crystal; case; method; remark; activation energy including any defect formation (along [-101]) [eV]; activation energy including any defect formation (along [1-21]) [eV]; activation energy in the easiest direction minus the bulk's [eV]; activation energy in the easiest direction minus the bulk's, plus the segregation energy [eV]
O diffusion along the coincidence interface of Ir(111) with Al-terminated α-Al2O3(0001); matched at 3:1 surface cells, rotated by 30°, Al2O3 strained by -1.1% and -1.1%; r2SCAN; "this method missed its lab check; an idealized interface; the cell's two interfaces act on each other across the thin layer"; 1.06; 1.06; -1.81; -3.56